With r²SCAN, we obtain for La6Ni4RuAl3Sn [P-6m2] a total DOS at the Fermi energy calculated with SOC of 0.86 per eV per atom.
Calculations on RbPbAsCl6 [P312] with r2SCAN+rVV10 yield an occupied As 4s band center relative to the valence band maximum of -8.89 eV, an As 4p electron count per atom (filled states) of 2.2, a Cl 3p electron count per atom (filled states) of 5.5 and an occupied Cl 3p band center relative to the valence band maximum of -1.87 eV.
With r²SCAN, we obtain for Dy6Co2Al [Immm] a Bader volume averaged over Dy sites of 22.3 Å³, a Bader volume averaged over Co sites of 24.1 Å³ and a Bader volume averaged over Al sites of 35.4 Å³.
Calculations on KVCl4 [I41/amd] with r2SCAN+U+rVV10 yield a K 3p electron count per atom (filled states) of 6.0, an occupied K 3p band center relative to the valence band maximum of -12.45 eV, a V 3d electron count per atom (filled states) of 3.4, an occupied V 3d band center relative to the valence band maximum of -2.15 eV, a Cl 3p electron count per atom (filled states) of 5.5 and an occupied Cl 3p band center relative to the valence band maximum of -2.73 eV.
Calculations on W5Mo6Cr [Immm] with r²SCAN yield a Bader volume averaged over W sites of 16.5 Å³, a Bader volume averaged over Mo sites of 15.2 Å³ and a Bader volume averaged over Cr sites of 11.7 Å³.
With r²SCAN, we obtain for Na3NbOF6 [P212121] a formation energy relative to the convex hull of 0.0 meV/atom, a cohesion energy of 4.79 eV atom⁻¹ and a density of 3.58 g/cm^3.
Calculations on ZrAuIn2 [P4/mmm] with r²SCAN yield a Zr 4d electron count per atom (filled states) of 3.3, a band center ε_4d − EF of occupied Zr states of -1.95 eV, an Au 5d electron count per atom (filled states) of 9.6, a band center ε_5d − EF of occupied Au states of -4.79 eV, an In 5s electron count per atom (filled states) of 1.1 and a band center ε_5s − EF of occupied In states of -5.98 eV.
With r²SCAN, we obtain for Hf4CN2 [C2/m] an average Bader charge of Hf of 1.55 e, an average Bader charge of C of -2.31 e and an average Bader charge of N of -1.94 e.